First-principles data

| compound | symmetry | case | method | remark | result |
|---|---|---|---|---|---|
| free-standing monolayer h-BN with a single B vacancy | - | in a periodic sheet of 71 atoms | HSE06-D3(BJ) on r²SCAN+rVV10 geometries | - | total magnetic moment μ<sub>tot</sub> (spin contribution) 1 μ_B; size of the largest atomic moment that opposes the main one (in its PAW sphere) 0.57 μB; size of the largest atomic moment (in its PAW sphere) 0.62 μB; theoretical gap between the filled and empty levels at Γ 2.17 eV |
| nickel monoaluminide (NiAl) | Pm-3m, No. 221 | ruthenium at the nickel position (Ru<sub>Ni</sub>), rich conditions defined by equilibrium with the elemental solids or by vacancy formation energies falling to zero, other intermetallic or compound phases disregarded | PBEsol on r²SCAN geometries | not checked against measurements | solution energy of Ru under Ni-rich conditions, relative to bulk Ru 0.12 eV; solution energy of Ru under Al-rich conditions, relative to bulk Ru -1.00 eV |
| niobium trialuminide (Al<sub>3</sub>Nb) | I4/mmm, No. 139 | tungsten at the aluminum position (W<sub>Al</sub>), Al 2b site, D0_22 structure | PBEsol | not checked against measurements; it's magnetic in only some functionals | E<sub>f</sub> − E<sub>f</sub>,min for W sites, Al-rich limit bounded by zero native defect formation energy 4.00 eV; E<sub>f</sub> − E<sub>f</sub>,min for W sites, Nb-rich limit bounded by zero native defect formation energy 0.00 eV; defect formation energy relative to the lowest-energy W site, with chemical potentials halfway between their extremes 1.96 eV |
| a-InGaZnO<sub>4</sub> (low density, 5.53 g/cc) | - | O atom (bonded to 1 In and 2 Ga; 2.72 Å from the defect) at an O vacancy holding one H (charge -1; as H on metal; the missing O was bonded to 2 In, 1 Ga and 1 Zn; nearest metals Zn at 1.9 Å, Ga at 2.0 Å, In at 2.6 Å, In at 2.8 Å and Ga at 3.2 Å) | r2SCAN | such values missed their lab check; a learned potential made the glass; metals trap two of the electrons, and in HSE06 such forms are almost never as stable as charge +1 | electric quadrupole coupling constant C_Q of the O-17 nucleus 5.39 MHz; EFG asymmetry parameter η 0.40 |
| freestanding corundum-type Al<sub>2</sub>O<sub>3</sub> (α phase, R-3c) nanosheet with (11-20) faces and a thickness of 6 cation layers | - | indexed in a 4.8 × 4.8 × 13.0 Å basis, double-sided HF adsorption, 2 per side per 36 Å² cell | r²SCAN+rVV10 | not checked against measurements | surface stress σ<sub>s</sub> parallel to the 5.12 Å side of the cell (+ tensile, − compressive) -1.80 N/m; τ<sub>⊥</sub> (surface stress normal to the 5.12 Å cell edge, tension positive) 0.73 N/m; absolute shear surface stress along the 5.12 Å lattice vector 0.63 N/m |
| dissociation of adsorbed HCOOH into adsorbed COOH and H on W(110) | - | - | harmonic transition-state theory on optB88-vdW//rev-vdW-DF2 | the same calculation in rev-vdW-DF2 missed its lab check on barriers | log10 k<sub>fwd</sub> (s⁻¹) at 200 °C 8.6; log10 k<sub>fwd</sub> (s⁻¹) at 300 °C 9.5; log10 k<sub>fwd</sub> (s⁻¹) at 400 °C 10.2; lg(k<sub>rev</sub>/s⁻¹) at 300 °C, site-normalised, unit coverages 5.0; log10 of the reactive sticking probability at 300 °C 0.0 |
| one Re atom on free-standing graphene with a divacancy whose 4 rim atoms are replaced by N | - | - | RPBE on r²SCAN+rVV10 geometries | not checked against measurements; leaving the opening costs more | cross-layer diffusion barrier starting at the landing site 0.20 eV |
| SiMe3(NEt2) adsorbed on amorphous Si3N4 with 4.3 NH2 and 4.3 NH per nm² | - | molecular adsorption, coverage 0.86 nm⁻² | HSE06-D3//r²SCAN+rVV10 | not checked against measurements; one small patch, and a learned potential made the glass; the surface is metastable, as it has a lower form | adsorption energy (negative if bound) -0.87 eV |
| transition state of the gas-phase ligand exchange In(CH3)3 + SiH3N(CH3)2 → In(N(CH3)2)(CH3)2 + SiH3CH3 | - | along the singlet reaction coordinate | ωB97X-D3(BJ) | - | forming Si–C bond length 2.17 Å; MBO of the forming Si–C bond 0.69 |
| α-cristobalite SiO<sub>2</sub>(101) with 4.9 Q³ silanols/nm² | - | Si atom (in Cl5Si2; bonded to 3 Cl and Si) of the adsorbed product of the step O-H* + Si2Cl6 → O-Si(SiCl3)Cl2* + HCl (SiCl3 = trichlorosilyl), adsorbate coverage of 0.61 per nm² | HSE06 ΔSCF on r²SCAN+rVV10 geometries | not checked against measurements; the product may have lower forms | Si 2p3/2 CLS vs. the Si site with 3 Cl and one Si as bonded neighbors in gas-phase Si<sub>2</sub>Cl<sub>6</sub> -0.40 eV |
| CCC adsorbed on Mo(111) | - | - | rev-vdW-DF2 | this method missed its lab check; some starts fell apart, so it may be short-lived | E<sub>f</sub> (vs. CH<sub>4</sub>(g), H<sub>2</sub>(g)) 3.77 eV |
| a-In-Ga-O (cation ratio In:Ga = 1:1) | - | O atom (bonded to 1 In and 2 Ga at 1.81 to 2.16 Å) (the higher in coupling of 2 such), undefected host, quenched structure no. 4 | HSE06 on r²SCAN geometries | such values missed their lab check; a learned potential made the glass | electric quadrupole coupling constant C_Q of the O-17 nucleus 5.57 MHz |
| silicon (Si) | - | substitutional manganese dopant (Mn<sub>Si</sub>), spin state with total moment 4 μB for defect charge -1 and 5 μB for defect charge -2 | HSE06 + one-dimensional multiphonon theory | such values missed their lab check badly, and real capture can be far faster | direct multiphonon electron capture cross-section at room temperature, charge state -1 1.3e-17 cm²; direct multiphonon electron capture cross-section at 150 K, charge state -1 5.4e-18 cm²; direct multiphonon electron capture cross-section at 450 K, charge state -1 1.8e-17 cm²; direct multiphonon rate coefficient for electron capture at room temperature into the defect with initial charge q = -1 2.8e-10 cm³/s; E<sub>σ</sub> for electron capture near 300 K, initial charge state q = -1 0.02 eV |
| the reaction Ru(C2H5)Cp(CO)2* → Ru(cyclo[CCHCHCHCH])(C2H5)(CO)2* + H* on Ru(0001) precovered with 10.1 O per nm² | - | 1.59 nm² cell | r²SCAN+rVV10//rev-vdW-DF2 | the same calculation in rev-vdW-DF2 missed its lab check on clean surfaces' barriers | intrinsic activation energy of the surface step, from the adsorbed reactant 1.37 eV |
| wurtzite Al<sub>0.75</sub>Sc<sub>0.25</sub>N with 2.08% B on the cation sublattice | - | zero external stress, random alloy modelled by one Al<sub>35</sub>Sc<sub>12</sub>BN<sub>48</sub> SQS, no domain walls | r2SCAN | not checked against measurements | piezoelectric stress constant e33 2.19 C m⁻²; piezoelectric stress constant e31 -0.68 C m⁻²; piezoelectric stress constant e15 -0.21 C m⁻²; substrate-clamped piezoelectric coefficient (e<sub>31</sub>,f) -1.80 C m⁻² |
| AlMe2(OiPr) adsorbed on bare bixbyite Y2O3(111) | - | molecular adsorption, coverage 0.52 nm⁻² | RPBE-D3//r²SCAN+rVV10 | not checked against measurements; counts from the monomer, though the vapour can be largely dimers | adsorption energy (negative if bound) -3.27 eV |
| 4H-silicon carbide | - | silicon interstitial (Si<sub>i</sub>), 4H polytype, 0 charge state, Si site with 4 C neighbors at 1.89–1.90 Å | r2SCAN | - | Si Bader charge (one atom, 1.0 Å from the defect center) 1.47 e; Si Bader charge (one atom, 1.1 Å from the defect center) 1.52 e; average Bader charge of 2 C atoms 1.8 Å from the defect center -2.81 e; average Bader charge of 2 C atoms 2.3 Å from the defect center -2.79 e; average Bader charge of 4 Si atoms 2.9 Å from the defect center 2.70 e; average Bader charge of 3 Si atoms 3.3 Å from the defect center 2.73 e |
| dissociative electron attachment to gas-phase Co(CO)<sub>2</sub>(NO) producing Co(CO)(NO)⁻ and CO | - | - | PBE0-D3(BJ)//ωB97X-D3(BJ) | not checked against measurements | 0 K thermochemical limit for the reaction -0.09 eV |
| CuAl2 | I4/mcm | Hf migration by the vacancy mechanism, on Al's site, paired with a vacancy of Al, rich limits set by the pure elements or spontaneous vacancies, ignoring other compounds | optB86b-vdW on r²SCAN geometries | the same calculation in r2SCAN missed its lab check; diffusion in real samples may be far faster | Cu-rich activation energy for diffusion via equilibrium vacancies 1.73 eV; Al-rich activation energy for diffusion via equilibrium vacancies 1.97 eV |
| Si(OH)<sub>2</sub>F–CH<sub>3</sub> + H<sub>3</sub>O⁺(aq) (Si–C acid hydrolysis, low-k OSG cluster model) | - | microsolvated by 3 extra waters, 1 mol/L etchant, associative route | ωB97M-V/C-PCM//B3LYP-D4 | this method missed its lab check; probably too high, as the hydronium must stay beside the bond | maximum Gibbs energy rise from the reactants or any minimum to a later transition state at 25 °C 197.9 kJ mol⁻¹; log10 of the reaction rate per bond in 1/s from the Eyring equation at 25 °C with 1 M etchant -21.9 |
| gas-phase reaction GaMe2(OEt) → GaHMe2 + MeCHO | - | - | ωB97M-V//PBE0-D3(BJ) | not checked against measurements | reaction enthalpy change, ΔH<sub>rxn</sub> (298 K) 129.6 kJ mol⁻¹; ΔG<sub>rxn</sub> at 298 K and 1 bar 81 kJ mol⁻¹; ΔG<sub>rxn</sub> at 500 K and 1 bar 46 kJ mol⁻¹; ΔG<sub>rxn</sub> at 700 K and 1 bar 12 kJ mol⁻¹ |
| an adlayer of CH2CHCH2 on Co/Si-terminated CoSi(100) | - | 1.17 nm² cell | rev-vdW-DF2 | lies above a mixture of thinner and denser layers in rev-vdW-DF2 | work function at a coverage of 6.0 per nm² 4.32 eV; mean Bader charge per adsorbate at 6.0 per nm² -0.55 e |
| Si(111) with an overlayer of SiO<sub>2</sub> (model 2) | - | O atom (bonded to 2 Si at 1.62 Å with an angle of 144°; 5.5 Å into the amorphous SiO2 from the interface) in a stack | HSE06 ΔSCF | atoms' shifts narrowly missed their lab check; one small model of the interface | O 1s chemical shift from the average binding energy in the bulk-like region of the amorphous SiO<sub>2</sub> 0.08 eV |
| a-In-Zn-O (cation ratio In:Zn = 1:2) | - | Zn atom (bonded to 5 O; to 4 O without the defect; 2.77 Å from the defect) at interstitial H (charge -1; as H on metal; nearest metals Zn at 1.6 Å, In at 2.0 Å, Zn at 2.3 Å, Zn at 2.8 Å and In at 3.3 Å) | LAK on r²SCAN geometries | such values missed their lab check; a learned potential made the glass; usually not the lowest form at this charge | ⁶⁷Zn NQCC (C_Q) -23.8 MHz |
| ScPdSi | Pnma, No. 62 | r2SCAN-optimized geometry with lattice parameters b < a < c | HSE06 | - | v<sub>F</sub> (Fermi-surface average) 4.51 ×10⁵ m/s |
| adsorbate-free amorphous HfO<sub>2</sub> | - | etch step CCl4(g) → CCl3 (near the surface, with no covalent bond to it) + Cl (on 1 Hf), where the CCl3 is held as a cation (CCl4 breaking its C-Cl bond), 1.19 nm² surface cell | rev-vdW-DF2//r²SCAN+rVV10 | not checked against measurements; one patch of a glass that a learned potential made | ΔE<sub>ads</sub> before reaction (negative if bound) -0.73 eV; reaction energy from the separated reactants to the product -0.33 eV |
| the aqueous cleavage of the Si-N bond of Si(NH2)3-NHSiF3 (a cluster model of silicon nitride) by acid hydrolysis with H3O⁺ | - | 3 further explicit waters, etchant at 1 mol/L, associative path | ωB97M-V/SMD//B3LYP-D4 | this method missed its lab check; probably overstates the barrier, as another protonated group would leave first; ωB97M-V's Si-N barriers are far below those from measured etch rates | maximum Gibbs energy rise from the reactants or any minimum to a later transition state at 25 °C 109.8 kJ mol⁻¹; log10 of the reaction rate per bond in 1/s from the Eyring equation at 25 °C with 1 M etchant -6.4 |
| LaZn<sub>2</sub> | Imma, No. 74 | structure optimized with r2SCAN, axes chosen so that b > c > a | r2SCAN | - | v<sub>F</sub> (Fermi-surface average) 3.95 ×10⁵ m/s |
| amorphous mixed oxide of indium, gallium and zinc in the atomic proportions 1:3:6 | - | O atom (bonded to 1 Ga and 3 Zn; 3.00 Å from the defect) at interstitial H (charge -1; as H on metal; nearest metals Zn at 1.6 Å, Zn at 1.7 Å, Zn at 2.7 Å, Zn at 3.0 Å and Zn at 3.0 Å) | LAK on r²SCAN geometries | such values missed their lab check; a learned potential made the glass; usually not the lowest form at this charge; the sign means little, as η is near 1 | electric quadrupole coupling constant C_Q of the O-17 nucleus 1.59 MHz |
| O interstitial in a stack of monoclinic ZrO<sub>2</sub>(010) between two TiN(001) electrodes | - | electrode side of interface 1, 4.1 Å from the interface, 9.2×10¹³ /cm² | PBEsol | one site in one model; the defect moves or rebonds away from this site; only metastable here | Bader effective charge of the O atom (negative = electrons gained) -1.38 e |
| gaseous TiH2Cl2⁻ | - | doublet, anion of: dichlorodihydridotitanium | ωB97X-D3(BJ) | - | r(Ti-H) (center to ligand) 1.754 Å; r(Ti-Cl) (center to ligand) 2.304 Å; angle Cl-Ti-Cl 125 degrees; minimum bond angle θ(Cl–Ti–H) 105 degrees; widest Cl–Ti–H angle 106 degrees; angle H-Ti-H 109 degrees |
| HfO<sub>2</sub>(001) thin-film capacitor (polar Pca21 phase, SrO-terminated SrVO<sub>3</sub>(001) electrodes, short-circuited) | - | 8 cation planes thick, cubic perovskite SrVO3 strained to fit the film, abrupt single-domain model, polarization counted from cubic fluorite | r²SCAN+rVV10 | not checked against measurements; the electrode is strained by up to 7.2%; sensitive to spin | out-of-plane E-field in the film (negative if depolarizing) 2.9 MV/cm |